Calculated properties

HSE06 + SOC run on ZnS0.25Se0.125Te0.625/ZnSe0.4375Te0.5625 heterostructure, strained to InP (001) finished: CBO (ZnSe0.4375Te0.5625 − ZnS0.25Se0.125Te0.625) = 0.010 eV, VBO (ZnS0.25Se0.125Te0.625 − ZnSe0.4375Te0.5625) = 0.015 eV, calculated band gap Eg of ZnS0.25Se0.125Te0.625 = 1.868 eV, calculated band gap Eg of ZnSe0.4375Te0.5625 = 1.893 eV
r2SCAN+rVV10 run on hexagonal Ti2AlC(0001)/hexagonal NbN(10-11) interface finished: work of separation = 3.86 J/m2, smallest cross-interface atomic separation = 2.42 Å, contact potential difference (CPD) = 1.12 eV
r2SCAN+rVV10 run on orthorhombic BaZnOS(011)/rhombohedral InSe(0001) interface finished: work of separation = 0.33 J/m2, smallest cross-interface atomic separation = 3.47 Å, interface dipole potential step ΔV = -0.18 eV
dielectric-dependent PBE0 run on a-Hf0.9Ti0.1O2 on Ga2AsSb (remark: a learned potential made the glass; this method failed its lab check) finished: calculated electronic band gap of the insulating layer = 5.824 eV
r2SCAN+rVV10 run on ζ-Fe2N-type W2C(101)/rhombohedral NaTmS2(0001) interface finished: smallest cross-interface atomic separation = 2.39 Å, interface dipole potential step ΔV = 3.15 eV
r2SCAN+rVV10 run on L-Mg2NF(001)/cubic SnTe(100) interface finished: work of separation = 0.56 J/m2, smallest cross-interface atomic separation = 2.19 Å, interface dipole potential step ΔV = -1.20 eV
r2SCAN+rVV10 run on orthorhombic CoB(110)/hexagonal In2Se3(10-10) interface (remark: this method failed a lab check: work of separation) finished: work of separation = 1.70 J/m2
r2SCAN+rVV10 with HSE06 band edges run on hexagonal close-packed Lu(10-11)/monoclinic Y2SiO5(10-1) interface (remark: this method failed a lab check: a barrier's change between two metals on one substrate) finished: Ec − EF at the interface = 1.44 eV, EF − Ev at the interface = 5.12 eV
r2SCAN with HSE06 band edges run on Sc5Si3/Si(111), with B segregated at the interface (remark: this method failed its lab check) finished: Ec − EF at the interface = 0.38 eV, EF − Ev at the interface = 0.74 eV
r²SCAN run on crystalline Au3Cu–a-ZrO2 interface, with 4.5 O/nm² at the interface (remark: a learned potential made the glass; this method failed its lab check) finished: WF_eff = 5.957 eV
r2SCAN+rVV10 run on P21/c XeF3(010) on P-4m2 HgCdTe2(100) [zincblende (110)] finished: work of separation = 0.42 J/m2, smallest cross-interface atomic separation = 1.99 Å, interface dipole potential step ΔV = 2.21 eV
r2SCAN+rVV10 with HSE06 band edges run on Pca21 CoAsS(010) on P4/nmm PbClF(001) finished: VBO (CoAsS − PbClF) = 2.31 eV
r2SCAN with HSE06 band edges run on ErAu2 on β-Ga2O3(100) (remark: this method failed its lab check; 4f levels left out) finished: Ec − EF at the interface = 0.09 eV, EF − Ev at the interface = 4.10 eV
r2SCAN+rVV10 run on hexagonal Cd(0001)/body-centered cubic Li(111) interface finished: work of separation = 1.27 J/m2, smallest cross-interface atomic separation = 2.71 Å, contact potential difference (CPD) = 0.94 eV
r²SCAN run on ScGa2/Si(111) finished: interfacial energy = 0.30 J/m2
r2SCAN+rVV10 with HSE06 band edges run on orthorhombic BaZnOS(010) on orthorhombic ZnSb(001) finished: VBO (BaZnOS − ZnSb) = -2.30 eV, CBO (BaZnOS − ZnSb) = 0.42 eV